Simulation summary

Measurements on unstrained Ru2Si3 (tetragonal (high-temperature), P-4c2) find a band gap of 0.44 eV (high-temperature phase, from resistivity, resistivity vs temperature). At the GGA-PBEsol level, tetragonal ruthenium sesquisilicide (#116) (uniaxial [001] strain of -1.5%) shows a computed Eg (direct) of 0.308 eV.